Mg4BaGe3 [P4/mmm, No. 123] | BEEF-vdW | density of states within about 0.4 eV of the Fermi level: 0.172 states/eV per atom
α′-InAg3(111) [Pm-3m, No. 221], 7.2 Å film | optB86b-vdW | work function: 4.56 eV